First-principles data

At the DFT (PBE) level, monoclinic In5BN6 (Cm, #8) shows an E_form of 0.12 eV per atom.

At the DFT (PBE) level, monoclinic CuMgF3 (P2/m, #10) shows an E_form of -2.43 eV per atom.

At the DFT (PBEsol) level, ScGaAl2Se6 (R3) shows an E_form of -0.89 eV per atom.

At the WC level, trigonal ordered Cd0.75Hg0.25Se0.25S0.25Te0.5 (P3m1, #156) (remark: doubtful: it includes the strain energy of another functional's geometry) shows an E_form of -0.36 eV per atom.

At the DFT (PBEsol) level, Sr2RuNbO6 (P4/mmm) shows an E_form of -2.49 eV per atom.

According to MS2, trigonal Al3P2As (P3m1, #156) (remark: doubtful: it includes the strain energy of another functional's geometry) has an E_form of -0.71 eV per atom.

According to DFT (PBE), orthorhombic PbCaPI (Pmm2, #25) has an E_form of -0.68 eV per atom.

At the r2SCAN meta-GGA level, monoclinic HfO2 (P2_1/c, #14) (remark: doubtful: it includes the strain energy of another functional's geometry) shows an E_form of -3.92 eV per atom. Measurements on HfO2 (P21/c) find a formation enthalpy of -1144.7 kJ/mol (monoclinic, 298 K).

At the PBE+D3(BJ) level, HfPt2Te6 (C2/m) shows an E_form of -0.44 eV per atom.

According to PBE+D3, orthorhombic Li2GeO3 (Cmc2_1, #36) (remark: doubtful: it includes the strain energy of another functional's geometry) has an E_form of -2.03 eV per atom.

At the r2SCAN meta-GGA level, tetragonal GaFe3Mn3Ge (P4mm, #99) (remark: doubtful: it includes the strain energy of another functional's geometry) shows an E_form of -0.06 eV per atom.

At the AM05 level, a sheet of ScSbSe3 (remark: doubtful: it includes the strain energy of another functional's geometry) shows an E_form of -1.00 eV per atom.

According to DFT-LDA, cubic BiTlCs2F6 (Fm-3m, #225) (remark: doubtful: it includes the strain energy of another functional's geometry) has an E_form of -2.52 eV per atom.

At the DFT (PBE) level, PrCo4In8 (I4/mmm) shows an E_form of -0.01 eV per atom.

According to PET-OMat-S (machine-learned potential), tetragonal ordered W0.875Mo0.125 (P-4m2, #115) has an E_form of 0.11 eV per atom.

According to SevenNet-l3i5 (machine-learned potential), Cu2ScAlO4 (C2/m) has an E_form of -2.18 eV per atom.